With r²SCAN with HSE06 band edges, we obtain for Ti_Sn in SnTiO4 in Cm (site 2a at 0.68 0 0.15, in the growth that favours it most) (remark: further charges may be stable) a formation energy with Fermi level in mid gap of 0.00 eV.